Crystal & Symmetry & Case & Theory & Remark & Result \\
\hline
Ti3AlC & Pm-3m & - & DFT-LDA & - & DOS near E$_{F}$ (about ±0.4 eV) 0.641 states/eV per atom \\
RuLaBa2O6 & P-1, triclinic & under an applied pressure of 8 GPa & r2SCAN meta-GGA & not the ground state & min. optical phonon freq. at Γ (imag. as negative) 58.28 1/cm \\